Computed values

## clean Cu(111), surface Cu atom (bonded to 9 Cu, and to 2 Al of the adsorbate; 0.1 Å above the adsorbate-free surface's top heavy atom) beside reacted Al2Cl6 (split into Al2Cl5 (on Cu) and Cl (on Cu)), coverage = 1.14/nm2
r²SCAN on r²SCAN+rVV10 geometries results
remark: other products may be lower
Bader charge of Cu (ground state): -0.58 e
Bader charge of Cu (with the core hole, counting its charge): 0.01 e